Computed values

Q: What does r²SCAN give for B diffusion along the Σ5 (001) twist grain boundary in bcc W (remark: this method missed its lab check)?
A: The ΔE_seg (reference: most stable solute site in bulk W, negative = segregation favored) is -4.51 eV.

Task: estimate the r2SCAN ΔSCF on r2SCAN+rVV10 geometries result for a C atom (in C9H17N2Zr; bonded to H, 2 C and Zr; one of 5 alike) of the adsorbed product of the step O-H* + ZrCp(NMe2)3 → O-Zr(C5H5)(NMe2)2* + HNMe2 on monoclinic ZrO2(001) hydroxylated to 7.5 bridged OH groups/nm² (at a coverage of 0.93/nm²) (remark: its lab check passed, but had no case like this; the product may have lower forms).
Answer: binding energy Eb of the carbon 1s level with respect to the vacuum level of the surface without adsorbates (calibrated to one measured line) 289.49 eV

Task: estimate the ωB97M-V//r2SCAN+rVV10 result for the reaction Ge2H6(g) + Cl* → GeH3* + GeH3Cl(g) (exchange with a surface group; the two bonds swap partners) at a surface Ge atom on Ge(001)-(2×1):Cl (A = 2.56 nm² per surface cell) (remark: not checked against measurements; a higher saddle may lie on the way; the saddle covers only a later part of the step; the saddle covers only part of the step).
Answer: reverse barrier height with respect to the products in their adsorbed state 2.51 eV

Task: estimate the RPBE//r2SCAN+rVV10 result for the reaction H2O(g) → OH* + H* (dissociative adsorption; OH goes to the Al atom and H to the Sb atom) at two bonded surface atoms (bare Al and bare Sb) on bare AlSb(110) surface (A = 1.61 nm² per surface cell) (remark: not checked against measurements).
Answer: adsorption energy before reaction, E(adsorbed) − E(separated) -0.70 eV and overall reaction energy, from the separated reactants to the product -0.48 eV